{"formula": "NaGaAs", "sg": "C2/m", "xc": "PET-MAD-S 1.6 (machine-learned potential)", "lowest Γ-point phonon frequency excluding acoustic modes (imaginary reported as negative) [cm^-1]": 83.74}
{"formula": "NbMo", "sg": "Cmmm", "xc": "LAK", "N(E) within ~0.2 eV of EF [states/eV per atom]": 0.717, "Fermi velocity averaged over the Fermi surface [10⁵ m/s]": 6.698}
{"formula": "RbCsSc2Se4", "sg": "P-6m2", "xc": "TM", "average volume per atom [Å^3/atom]": 27.8}
{"formula": "MgBeGe2As4", "sg": "I-4", "case": "in the MgBeSn2As4 lattice", "xc": "r2SCAN meta-GGA", "lowest Γ-point phonon frequency excluding acoustic modes (imaginary reported as negative) [cm^-1]": 96.60}
{"formula": "Mo2Zn", "sg": "P-3m1", "xc": "HSE06 hybrid DFT", "theoretical bandgap energy [eV]": 0.00}
{"formula": "Cs2Fe4Se3S", "sg": "Amm2", "xc": "r2SCAN meta-GGA", "heat of formation [eV/atom]": -0.39}
{"formula": "Pd3Sn2S2", "sg": "R-3m", "xc": "WC", "remark": "doubtful: it includes the strain energy of another functional's geometry", "heat of formation [eV/atom]": -0.47}
{"formula": "InTaSe4", "sg": "P2/c", "case": "-1% uniaxial strain parallel to [100]", "xc": "rev-vdW-DF2", "theoretical bandgap energy [eV]": 0.00}
{"formula": "BaPdZnGa", "sg": "R3m", "xc": "GGA-PBEsol", "bulk modulus [GPa]": 55}
{"formula": "alpha-Si3N4", "sg": "P31c", "case": "+2.25% shear deformation between [0001] and [11-20]", "xc": "r2SCAN meta-GGA", "static k value": 7.7, "measured": "unstrained Si3N4 (α, P31c): static permittivity 7.68 (CVD, at 35 GHz, density 3.15 g/cm3)"}
{"formula": "Ag3NbS3Se", "sg": "R3m", "xc": "rMS-RPBEl", "CBM effective mass [m0]": 1.40}
{"formula": "V2NbMoC3", "sg": "R3m", "xc": "LDA (VWN)", "N(E) within ~0.2 eV of EF [states/eV per atom]": 0.589}